Calculated properties

With r2SCAN+U, we obtain for Na2ZnBeF6 [No. 225] an atomic volume of 10.4 Å³ per atom.